HSE06's gap, shifted by Allen-Heine-Cardona theory (r2SCAN) and a learned potential's expansion (of a structure that only it relaxed) gives CuGaSeS (I2_12_12_1, #24) a renormalised energy gap at 300 K based on r2SCAN phonons of 1.63 eV.
HSE06's gap, shifted by Allen-Heine-Cardona theory (r2SCAN) and a learned potential's expansion (of a structure that only it relaxed) gives scandium aluminate perovskite a renormalised energy gap at 300 K based on r2SCAN phonons of 5.81 eV.